PBEsol run on Al4 Co2 Ir3 Rh1 (space group No. 38) finished: mass per unit volume = 11.84 g/cm^3, average nearest-neighbor distance = 2.481 Å, cell length a = 4.058 Å, b-axis length = 4.057 Å, lattice parameter c = 15.43 Å, mean distance d_avg of the 12 nearest atoms from the Al site = 2.610 Å
HSE06 run on Cd1 S3 Zn2 (space group No. 36) finished: mass per unit volume = 4.339 g/cm^3, average nearest-neighbor distance = 2.383 Å, cell length a = 11.83 Å, b-axis length = 6.833 Å, lattice parameter c = 6.426 Å, mean distance d_avg of the 4 nearest atoms from the S site = 2.417 Å